compound; symmetry; theory; remark; formation energy [eV per atom]
Sc3Se2S2; C2/m, monoclinic; MACE-MPA-0 (machine-learned potential); -; -1.84
W3TiV2C6; P3m1; GGA-PBEsol; -; -0.26
BaSrFe2S6; Fm-3m, cubic; HSE; doubtful; -0.96
Rb4SnPbAs4; I222, orthorhombic; optB88-vdW; -; -0.40
Hg5SeTe4; Imm2, orthorhombic; PET-OMat-S (machine-learned potential); -; -0.16
Ca2RhSi; Amm2, orthorhombic; rev-vdW-DF2; -; -0.49
Cs2Sn2BrCl5; Cm, monoclinic; r²SCAN; -; -1.60
CrP4 (chromium tetraphosphide); Immm, orthorhombic; GGA-PBEsol; -; 0.06
YScPt4Al2; P-6m2, hexagonal; r²SCAN; -; -1.26
Ag6InSn; P-6m2, hexagonal; HSE; -; -0.05
MgHg2Zn3S6; P3m1, trigonal; MACE-MPA-0+D3(BJ) (machine-learned potential); -; -0.72
Co3Si2; R-3m, rhombohedral; HSE; doubtful; -0.23